First-principles data

Q: What does PBEsol+DMFT give for hexagonal Co$_5$In in P$\bar{6}$2m?
A: The largest long-lived d-shell local moment in the paramagnetic state is 0.771 Bohr magnetons, the largest instantaneous d-shell magnetic moment is 1.602 Bohr magnetons and the ratio of the quasiparticle effective mass to the band mass is 2.268.